Simulation summary

formula & space group & case & functional & remark & result \\
\hline
BaCo$_{4}$In$_{2}$Ge$_{4}$ & I$\bar{4}$2m & - & DFT-PBE & - & mean atomic volume 17.6 A^3/atom \\
ordered SnSi$_{1.5}$Ge$_{0.5}$C$_{2}$ & P3m1 & (0001) in-plane biaxial strain of -0.75% & rev-vdW-DF2 & - & out-of-plane strain normal to (0001) 0.100 % \\
Mg$_{2}$NiCd$_{2}$Zn & F222 & -1% strain applied along the [100] axis & PET-OMat-S (machine-learned potential) & - & elastic strain energy 0.397 meV per atom; tension-positive uniaxial stress -0.699 GPa \\
ordered AlSb$_{0.75}$As$_{0.25}$ & P$\bar{4}$3m & - & PET-MAD-S 1.6 (machine-learned potential) & - & E$_{f}$ -0.33 eV per atom \\
SnGe$_{2}$O$_{6}$ & C222 & - & DFT-PBEsol & - & mass density 3.628 g/cc; mean NN distance 1.759 Å; lattice parameter along the a axis 5.492 Å; lattice constant b 9.794 Å; lattice parameter c 6.126 Å; ⟨d$_{NN}$⟩ (Ge site, 4-fold coordination) 1.737 Å \\
ordered In$_{0.5}$Ga$_{0.5}$P$_{0.5}$As$_{0.5}$ & Pm & - & HSE06@PBE & - & calculated lowest direct bandgap 1.038 eV \\
In2PAs & F-43m & - & DFT-PBEsol & doubtful: the gap is so narrow that the bands may be crossed or inverted & calculated band gap 0.07 eV \\
Ba4SnZr5O15 & Cmmm & - & MACE-MPA-0 (machine-learned potential) & - & mean atomic volume 15.3 A^3/atom \\
BC8 C & - & (110) in-plane biaxial strain of -2.4% & DFT-r2SCAN & doubtful & elastic strain energy 24.98 meV per atom \\
LaSi2NbO8 & I-4m2 & +2.25% biaxial strain in the (001) plane & DFT-PBE & - & lattice parameter along the a axis 7.102 Å; lattice parameter c 5.962 Å; mass density 4.593 g/cc; mean NN distance 1.764 Å; shortest La nearest-neighbour distance 2.410 Å; maximum distance from La to its first-shell neighbors 2.453 Å \\
Ta$_{2}$CGe & R$\bar{3}$m & - & PET-MAD-S 1.6 (machine-learned potential) & - & Voigt–Reuss–Hill shear modulus 65.63 GPa; VRH Young's modulus 173.8 GPa; elastic constant C$_{11}$ 277.2 GPa; elastic constant C$_{12}$ 126.2 GPa; elastic constant C$_{13}$ 107.3 GPa; elastic constant C$_{33}$ 252.5 GPa \\
Ga$_{2}$Al$_{5}$P$_{2}$As$_{5}$ & R3m & -3% strain applied along the [1$\bar{1}$00] axis & DFT-PBE & - & lattice parameter along the a axis 3.931 Å; lattice parameter c 69.05 Å; mass density 3.758 g/cc; mean NN distance 2.421 Å; shortest Al nearest-neighbour distance 2.386 Å; maximum distance from Al to its first-shell neighbors 2.479 Å \\
SnVGe$_{2}$ & P$\bar{4}$m2 & at the lattice parameters of SnSiGe$_{2}$ & vdW-DF-cx & - & N(E) within ~0.2 eV of E$_{F}$ 0.728 states/eV per atom; mean carrier speed at the Fermi energy 2.218 10⁵ m/s; spin polarization P close to the Fermi level 80.97 %; max. atomic spin moment m$_{s}$ 1.161 μ_B \\
ordered KTa$_{0.5}$Nb$_{0.5}$O$_{3}$ & P4mm & (001) in-plane biaxial strain of -2% & DFT-r2SCAN & doubtful & m$_{e}$* 0.44 m₀ \\
BaAg2Pb & R-3m & -3% uniaxial strain along [0001], other dimensions held & PET-OMat-S (machine-learned potential) & - & elastic strain energy 2.288 meV per atom; tension-positive uniaxial stress -0.806 GPa \\
AuIn$_{4}$ & I4/mmm & - & DFT-r2SCAN & - & mean atomic volume 24.0 A^3/atom \\